Calculated properties

gaseous BH3(thf), name: trihydrido(tetrahydrofuran)boron; binary-encounter-Bethe (BEB) theory on G0W0 levels//ωB97X-D3(BJ) (remark: not checked against measurements); total electron-impact ionization cross section at 12 eV: 0.349 Å²; total electron-impact ionization cross section at 15 eV: 1.77 Å²; total electron-impact ionization cross section at 20 eV: 5.06 Å²; total electron-impact ionization cross section at 30 eV: 10.2 Å²; total electron-impact ionization cross section at 50 eV: 14.4 Å²; total electron-impact ionization cross section at 70 eV: 15.4 Å²
gaseous SiFBr2I, name: dibromofluoroiodosilane; binary-encounter-Bethe (BEB) theory on G0W0 levels//ωB97X-D3(BJ) (remark: not checked against measurements); total electron-impact ionization cross section at 12 eV: 0.713 Å²; total electron-impact ionization cross section at 15 eV: 3.36 Å²; total electron-impact ionization cross section at 20 eV: 7.46 Å²; total electron-impact ionization cross section at 30 eV: 12.7 Å²; total electron-impact ionization cross section at 50 eV: 16.3 Å²; total electron-impact ionization cross section at 70 eV: 16.7 Å²
gaseous HfEtCl3, name: trichloro(ethyl)hafnium; binary-encounter-Bethe (BEB) theory on G0W0 levels//ωB97X-D3(BJ) (remark: not checked against measurements); total electron-impact ionization cross section at 12 eV: 0.244 Å²; total electron-impact ionization cross section at 15 eV: 2.68 Å²; total electron-impact ionization cross section at 20 eV: 7.76 Å²; total electron-impact ionization cross section at 30 eV: 14.4 Å²; total electron-impact ionization cross section at 50 eV: 19.4 Å²; total electron-impact ionization cross section at 70 eV: 20.3 Å²
gaseous CrCl2, name: chromium dichloride; binary-encounter-Bethe (BEB) theory on Hartree-Fock orbitals with an ωB97M-V threshold (remark: not checked against measurements); total electron-impact ionization cross section at 12 eV: 0.131 Å²